Simulation summary

DFT (r2SCAN) gives Pt5In (space group P-62m) a resistivity times mean free path, ρλ (along c) of 10.64 10⁻¹⁶ Ω m². DFT (PBEsol) gives Pt1 Rh3 Sr2 (space group R3̄m, no. 166) a formation energy of -0.40 eV per atom. PET-OMAD-S (machine-learned potential) gives Cd3 Cu1 (space group P4/mmm, no. 123) a formation energy of 0.02 eV per atom. hybrid DFT (HSE06) gives Gd3 N1 Sc1 (space group Pm3̄m, no. 221) a lowest optical phonon at the zone centre (negative if imaginary) of 65.43 cm⁻¹.